Computed values

At the PBEsol level, iridium-site silver in BaIrNiSi₂ [I4̄m2, tetragonal] (1 in 5) shows a ΔE_sub of 1.92 eV.

According to HSE06, W substituting for Cr in Cr3Ge [Pm-3n] (1 in 24) has a ΔE_sub of -0.47 eV.

At the LDA level, Ge substituting for As (site 4 of 4) in BiAs2S4 [P1] (1 in 8) shows a ΔE_sub of 0.22 eV.

According to r²SCAN+D3(BJ)-ATM, phosphorus-site carbon (site 4 of 6) in Ga₅Al₃P₆As₂ [Cm, monoclinic] (1 in 12) has a ΔE_sub of 3.00 eV.

At the LDA level, gallium-site germanium (site 8 of 8) in Ga₂AsSb [P1, triclinic] (1 in 16) (remark: doubtful: it includes the strain energy of another functional's geometry) shows a ΔE_sub of 1.05 eV.

At the SevenNet-0 (machine-learned potential) level, Sn substituting for Ga in Fe3Ga2 [R-3m] (1 in 14) shows a ΔE_sub of 0.86 eV.

According to SG4, silicon-site germanium (next to 4 Ni, 2 Rh and 4 Si) in RhNiSi₂ [P4mm, tetragonal] (1 in 16) has a ΔE_sub of 0.62 eV.

According to r²SCAN+D3(BJ), tantalum-site niobium in TaPt₂Se₆ [P3̄m1, trigonal] (1 in 4) has a ΔE_sub of -0.19 eV.

At the r2SCAN level, yttrium-site cerium in 2H-YCuO₂ (1 in 8) (remark: doubtful: it includes the strain energy of another functional's geometry) shows a ΔE_sub of 1.09 eV.

According to HSE06, As substituting for Se (site 1 of 4) in Pb7S3Se4 [Cm] (1 in 12) (remark: doubtful: it includes the strain energy of another functional's geometry) has a ΔE_sub of 1.86 eV.

According to HSE06, strontium-site barium (site 3 of 3) in strontium metasilicate [P1̄, triclinic] (1 in 6) (remark: doubtful: it includes the strain energy of another functional's geometry) has a ΔE_sub of -0.01 eV.

According to HSE06, sulfur-site carbon in tin(IV) sulfide [I4₁/amd, tetragonal] (1 in 16) (remark: doubtful: it includes the strain energy of another functional's geometry) has a ΔE_sub of 5.41 eV.